Ba2Pd6SiAs (R-3m, no. 166) was studied in DFT-PBEsol (remark: without LO-TO splitting), where its highest Γ-point phonon frequency equals 426 1/cm.

Cs4Au2PSb (Amm2, no. 38) was studied in PET-OMat-S+D3(BJ) (machine-learned potential) (remark: without LO-TO splitting), where its highest Γ-point phonon frequency equals 299 1/cm.

Within SevenNet-l3i5 (machine-learned potential), Cu2GaInO4 (P-3m1, no. 164) (remark: without LO-TO splitting) is found to have a highest Γ-point phonon frequency of 692 1/cm.

Within PET-OMat-S (machine-learned potential), TiTa2Mo (Fm-3m, no. 225) (remark: without LO-TO splitting) is found to have a highest Γ-point phonon frequency of 223 1/cm.